Computed values

Compound; Symmetry; Case; Theory; Remark; Result
monoclinic zirconium dioxide; P2_1/c, no. 14; Cl-vacancy pair (Cl_O–V_O), charge -1, on the O site with 3 Zr at 2.05 to 2.16 Å, atom: Zr with 5 O at 2.13 to 2.34 Å and 1 Cl at 2.43 Å, 2.1 Å from the defect; PBEsol ΔSCF on r2SCAN geometries; "such values missed their lab check, which had only other elements; less sure, as charge may have moved towards the hole"; core-level Zr 3d binding-energy shift (relative to the perfect crystal) -2.43 eV
o-Hf0.5Zr0.5O2(100) on a-SiO2; -; "Zr atom (bonded to 1 H at 1.88 Å and 8 O at 2.11 to 2.62 Å; bonded to the added H; 4.0 Å into the orthorhombic Hf0.5Zr0.5O2 from the interface) at interstitial H (charge -1; 4.2 Å into the orthorhombic Hf0.5Zr0.5O2 from the interface) in a stack"; HSE06 ΔSCF; "atoms' shifts narrowly missed their lab check; one small model of the interface; the alloy is an ordered stand-in"; core-level Zr 3d binding-energy shift (relative to the mean line inside the orthorhombic Hf0.5Zr0.5O2 without the defect) -0.48 eV
baddeleyite-type hafnia; -; F-Zr pair (F_O–Zr_Hf), charge +1, on the O site with 3 Hf at 2.04 to 2.14 Å, atom: Zr with 6 O at 2.04 to 2.22 Å and 1 F at 2.30 Å, part of the defect; r2SCAN ΔSCF; such values missed their lab check, which had only other elements; "core-level Zr 3d binding-energy shift (relative to Zr on Hf's site at charge 0) 0.44 eV; initial-state part of the Zr 3d shift (relative to Zr on Hf's site at charge 0) 0.41 eV; final-state (screening) part of the Zr 3d shift (relative to Zr on Hf's site at charge 0) 0.03 eV"